DFT results

When a neutral missing Ga atom (v_{Ga}) in cubic GaN (32-atom cell) is calculated with DFT (PBE), the average outward displacement of the defect's nearest neighbors is 0.199 Å and the maximum atomic displacement in the host lattice is 0.199 Å.
We ran PBEsol+D3 on a substitutional In impurity at the Mg site (In_{Mg}) in rutile MgF₂ (1 in 8) and found that its net spin magnetization integrated over the cell is 0.926 Bohr magnetons and its maximum local spin moment is 0.291 Bohr magnetons.
We ran GFN1-xTB (tight binding) on ordered Ge₀.₁₂₅Si₀.₈₇₅ in R3, rhombohedral and found that its average volume per atom is 20.5 Å^3/atom.
We ran PBE+D4 on a neutral Ga-on-Se antisite (site 1 of 2) in gamma-GaSe in R3m (52-atom cell) (remark: doubtful: the moment doesn't fit the electron count, so bands are partly filled on this k-mesh) and found that its net spin magnetization integrated over the cell is 0.834 Bohr magnetons and its maximum local spin moment is 0.070 Bohr magnetons.
We ran DFT (PBE) on ordered Ga₀.₇₅Al₀.₂₅P₀.₂₅Sb₀.₇₅ in Cm, monoclinic and found that its E_form is -0.19 eV/atom.
We ran MACE-MPA-0 (machine-learned potential) on MnIrGe2 in P6/mmm and found that its E_form is -0.07 eV/atom.
When the (110) facet of B1 NaH (10.2 Å film) is calculated with DFT-LDA, the computed E_gap is 2.77 eV.
We ran DFT (PBEsol) on ordered Mg₀.₄Zn₀.₆Te in R3m, rhombohedral and found that its average volume per atom is 30.0 Å^3/atom.
We ran DFT (PBE) on Ge₃SeS₅ in C2, monoclinic and found that its average volume per atom is 30.7 Å^3/atom.
We ran DFT (PBEsol) on the (10-10) surface of Ge3Sn in P-3m1 (3.6 Å film, hydrogen-capped) and found that its electron affinity (EA) is 3.62 eV.
When the (11-20) surface of Li2Pt in P6/mmm (10.4 Å film) is calculated with DFT (PBEsol), the workfunction is 3.59 eV.
When the (110) surface of zinc-blende GaP in F-43m (5.8 Å film) is calculated with PBEsol+D3, the surface energy per unit area is 1.09 J m-2. Experiment gives the (110) surface of GaP (F-43m) a surface energy of 1.9 J/m² (zinc-blende, (110) face).